Crystal; Symmetry; System; Functional; Remark; Result
Fe2IrGa; P4/mmm; -; r²SCAN + spin-orbit coupling; -; "orbital moment of Fe for c-axis magnetisation 0.079 μB; Fe orbital moment for magnetization along the a axis 0.083 μB; Ir orbital moment for magnetization along the a axis 0.060 μB"
HfV2O7; Pa-3; molybdenum substituting for vanadium, growth conditions most conducive to defect formation; r²SCAN with HSE06 band edges; further charges may be stable; formation energy for EF in the middle of the band gap -0.73 eV
amorphous Sc0.7La0.3O1.5 on monolayer WS2; -; -; r²SCAN; "a learned potential made the glass; this method failed its lab check"; "gate insulator density ρ_ins 4.489 g cm⁻³; gate dielectric optical permittivity ε_opt 4.085"
FeRhPt; Cmcm; -; r²SCAN; -; "EFG asymmetry (Fe) 0.11; EFG asymmetry (Rh) 0.90; platinum electric field gradient (Vzz) 3.14 ×10²¹ V/m²; EFG asymmetry (Pt) 0.28"
Sr3SnAs4; Pnma; hydrogen at an interstitial site; HSE; -; "(+1/−1) thermodynamic transition level above the valence band edge 0.52 eV; (+1/−1) thermodynamic transition level below the conduction band edge 0.62 eV"
CuRhF6; R-3; absolute temperature 600 K; r²SCAN; -; "grain-interior phonon thermal conductivity parallel to a at 100 nm grain size 3.8 W m-1 K-1; intragranular κ_lat along the b axis (grain size 100 nm) 3.8 W m-1 K-1; lattice thermal conductivity κL of an individual 100 nm crystallite along the c axis 5.4 W m-1 K-1"
double perovskite Cs2NaFeCl6; Fm-3m; -; r²SCAN + spin-orbit coupling; -; "orbital moment of Fe for c-axis magnetisation 0.029 μB; orbital moment of Cl for c-axis magnetisation 0.003 μB; Fe orbital moment for magnetization along the a axis 0.029 μB; Cl orbital moment for magnetization along the a axis 0.003 μB"
Pd5Au2Zn2; C2/m; -; r²SCAN; -; "gold electric field gradient (Vzz) -8.86 ×10²¹ V/m²; EFG asymmetry (Au) 0.93; size of the Au NMR quadrupolar coupling CQ 117 MHz; highest nuclear quadrupole resonance frequency of gold 66.6 MHz"
Ag2CdSiTeS3; Cm; -; r²SCAN; -; "rms vibrational amplitude of Ag in the a direction at 298 K 0.181 Å; √⟨u_b²⟩ of Ag at 298 K 0.209 Å; rms displacement of Ag along c at 298 K 0.168 Å; rms vibrational amplitude of Cd in the a direction at 298 K 0.134 Å; √⟨u_b²⟩ of Cd at 298 K 0.143 Å; rms displacement of Cd along c at 298 K 0.151 Å"
Li2ScTiS4; P2/m; -; r²SCAN; -; "Sc-3d N(EF) per eV per Sc atom 0.084; Ti-3d N(EF) per eV per Ti atom 0.86; S-3p N(EF) per eV per S atom 0.044"
RbV2Br6; C2/m; -; r²SCAN; -; "magnon energy bandwidth 57 meV; spin-wave exchange stiffness D 39 meV Å²; exchange constant A 0.27 pJ/m"
KCu4F8; C2/m; -; HSE; -; calculated energy band gap 0.20 eV
Ca2AuAl; P21/m; -; r²SCAN; -; "gold electric field gradient (Vzz) -18.0 ×10²¹ V/m²; EFG asymmetry (Au) 0.69; size of the Au NMR quadrupolar coupling CQ 238 MHz; highest nuclear quadrupole resonance frequency of gold 128 MHz"
Ba2NpMoO6; I4/m; -; r²SCAN+U shifted to the HSE06 gap; -; optical absorption coefficient for vertical transitions at a wavelength of 589 nm 18 per μm
Sr2ZrNbO6; P4/mmm; -; r²SCAN; -; θCW 66 K
FeTa2S6; Cm; holes; HSE06 + spin-orbit coupling; -; "Seebeck coefficient at 900 K and a carrier concentration of 1e+18 cm⁻³ 765 μV K⁻¹; Seebeck coefficient at 900 K and a carrier concentration of 1e+19 cm⁻³ 567 μV K⁻¹; Seebeck coefficient at 900 K and a carrier concentration of 1e+20 cm⁻³ 370 μV K⁻¹; Seebeck coefficient at 900 K and a carrier concentration of 1e+21 cm⁻³ 185 μV K⁻¹"
Sr5Nb4O15; P-3c1; conduction-band electrons; r²SCAN + spin-orbit coupling; -; "Seebeck coefficient at 900 K and a carrier concentration of 1e+18 cm⁻³ -798 μV K⁻¹; Seebeck coefficient at 900 K and a carrier concentration of 1e+19 cm⁻³ -599 μV K⁻¹; Seebeck coefficient at 900 K and a carrier concentration of 1e+20 cm⁻³ -402 μV K⁻¹; Seebeck coefficient at 900 K and a carrier concentration of 1e+21 cm⁻³ -209 μV K⁻¹"
I-43d Bi4Si3O12(100) on I41/a CaMoO4(001); -; -; r²SCAN+rVV10 with HSE06 band edges; this method missed its lab check; band offset CBM(Bi4Si3O12) − CBM(CaMoO4) 0.57 eV
Ta2IrS6; C2/m; 193Ir Mössbauer spectrum; r²SCAN+rVV10; -; "Mössbauer quadrupole splitting of iridium 6.13 mm/s; iridium electric field gradient (Vzz) 38.4 ×10²¹ V/m²; EFG asymmetry (Ir) 0.45"
V3Sn; Pm-3n; -; r²SCAN; The state that began with all its spins parallel has lost its moments, and lies 55 meV per spin above this order in r2SCAN, which is far less than parallel spins do in the model. So its spins don't follow the model, and none of these values can be relied on; Néel temperature 209 K
MgHg2Se2S; Cmc21; -; r²SCAN+rVV10; -; "root-mean-square displacement of Mg along one axis at 0 K 0.062 Å; root-mean-square displacement of Hg along one axis at 0 K 0.049 Å; root-mean-square displacement of Se along one axis at 0 K 0.047 Å; root-mean-square displacement of S along one axis at 0 K 0.055 Å"
Hf2ZrIrAu2Ga3; Amm2; -; r²SCAN; -; EFG asymmetry (Hf) 0.23
W3MoSe6S2; P3m1; conduction-band electrons; r²SCAN + spin-orbit coupling; The undoped crystal's own electrons and holes change the coefficient by 10 μV/K or more up to 10¹⁸ per cm³ at 600 K and up to 10¹⁹ at 900 K, and the second set's often at heavier doping and lower temperature too. Those values hang on the gap, and on giving electrons and holes the same relaxation time. r2SCAN usually makes a gap too narrow. HSE06 gives these bands a gap of 0.78 eV; "maximum S²σ/τ at 600 K for abs(S) ≥ 100 μV/K 8.1 ×10¹⁰ W/(m K² s); maximum S²σ/τ at 900 K for abs(S) ≥ 100 μV/K 13 ×10¹⁰ W/(m K² s)"
In0.125Al0.875N/In0.25Al0.625Ga0.125N on GaN(0001); -; -; HSE06 + spin-orbit coupling; this method failed a lab check: barrier for holes; band offset VBM(In0.125Al0.875N) − VBM(In0.25Al0.625Ga0.125N) -0.220 eV